First-principles data

rearranged NH₂- and NH-terminated amorphous Si₃N₄ surface at an adsorbed HF coverage of 5.2 nm⁻², reaction HF(g) → HF(surface, split or whole), cell area 1.16 nm² by rev-vdW-DF2//r2SCAN+rVV10 (remark: not checked against measurements; a rebuilt layer, which a real surface needn't reach; its edge-sharing tetrahedra may be unusually reactive; one patch of a glass that a learned potential made; the starting surface has a lower form) -> mean reaction energy between 3.4 nm⁻² and this coverage -1.31 eV
GaN(10-10) terminated by one NH₂ per top Ga and one H per top N, after NH₂→Br substitution of 6.1 per nm², reaction NH2(surface) + HBr(g) → Br(surface) + NH3(g), cell area 0.99 nm² by rev-vdW-DF2//r2SCAN+rVV10 (remark: not checked against measurements) -> integral reaction energy at this coverage, averaged from zero coverage -0.82 eV, mean reaction energy between 4.1 nm⁻² and this coverage -0.43 eV